{"compound": "HfVO4", "space_group": "Pc", "system": "at 4 GPa", "method": "DFT-PBEsol", "magnetic moment per atom [μ_B/atom]": 0.17}
{"compound": "Ca3Ag3AsP2", "space_group": "P-62c", "method": "PET-OMat-S (machine-learned potential)", "polycrystalline shear modulus in the Voigt-Reuss-Hill approximation [GPa]": 37.98, "polycrystalline Young's modulus (Hill) [GPa]": 95.08, "maximum zone-centre vibrational frequency of the computational cell [cm⁻¹]": 252.5, "ΔE relative to the P-62m ordered structure (67% unlike pairs) [meV per atom]": 5.481, "VRH Poisson's ratio": 0.252, "longitudinal sound speed in the polycrystalline material [km/s]": 4.709}